Computed values

C1 Eu1 O3 (Pmmn); DFT (r2SCAN); calculated density 6.13 g/cc; ΔE vs. competing phases 86 meV atom⁻¹; cohesive energy of the solid 5.97 eV/atom
Ta6C5 (C2/m); DFT (PBE); calculated density 14.30 g/cc; ΔE vs. competing phases -35 meV atom⁻¹; cohesive energy of the solid 8.65 eV/atom; total DOS at the Fermi energy 0.33 per eV per atom
Cu1 S3 Sc1 Sr1 (Cmcm); DFT (r2SCAN); calculated density 4.03 g/cc; ΔE vs. competing phases -46 meV atom⁻¹; cohesive energy of the solid 4.96 eV/atom
In1 Ni4 Ti5 (P4/m); DFT (r2SCAN); calculated density 6.73 g/cc; ΔE vs. competing phases 25 meV atom⁻¹; cohesive energy of the solid 4.80 eV/atom; total DOS at the Fermi energy 0.78 per eV per atom
Cl5 O1 P1 S1 (P2_1/m); r2SCAN+D4; calculated density 1.89 g/cc; ΔE vs. competing phases 62 meV atom⁻¹
scheelite ZrGeO4; DFT (r2SCAN); calculated density 6.02 g/cc; ΔE vs. competing phases -15 meV atom⁻¹; cohesive energy of the solid 6.29 eV/atom
LiNiVO4 (Imma); DFT (PBE); calculated density 4.29 g/cc; ΔE vs. competing phases 42 meV atom⁻¹; cohesive energy of the solid 5.37 eV/atom [observed: LiNiVO4 (spinel, Fd-3m): density 4.328 g/cm³ (X-ray density)]
Ba1 Cu2 Se4 Zr1 (P2/c); DFT (r2SCAN); calculated density 4.95 g/cc; ΔE vs. competing phases 59 meV atom⁻¹; cohesive energy of the solid 4.43 eV/atom
Cl2 Cr1 F4 Ti1 (C2/c); r2SCAN+U; calculated density 2.58 g/cc; ΔE vs. competing phases 39 meV atom⁻¹
Ga2 Pd2 Sr1 (I4/mmm); DFT (r2SCAN); calculated density 7.25 g/cc; cohesive energy of the solid 3.87 eV/atom; total DOS at the Fermi energy 0.51 per eV per atom
Li2CaAs2 (I4/mmm); HSEsol; calculated density 3.64 g/cc; ΔE vs. competing phases 30 meV atom⁻¹
F4 Ni1 V1 (Cmmm); DFT (r2SCAN); calculated density 4.41 g/cc; ΔE vs. competing phases 95 meV atom⁻¹; cohesive energy of the solid 4.80 eV/atom
NaHF2 (R-3m); DFT (PBE); calculated density 2.06 g/cc; ΔE vs. competing phases -53 meV atom⁻¹; cohesive energy of the solid 3.67 eV/atom [observed: density 2.14 g/cm³]
P3 Rh1 Si3 (R3m); DFT (r2SCAN); calculated density 3.91 g/cc; ΔE vs. competing phases 101 meV atom⁻¹; cohesive energy of the solid 4.62 eV/atom
C1 S2 Ta2 (P3m1); r2SCAN+rVV10; calculated density 9.19 g/cc; cohesive energy of the solid 7.20 eV/atom; total DOS at the Fermi energy 0.023 per eV per atom
K5CuO2Te (P4/mmm); r2SCAN+rVV10; calculated density 2.75 g/cc; ΔE vs. competing phases -25 meV atom⁻¹; cohesive energy of the solid 3.12 eV/atom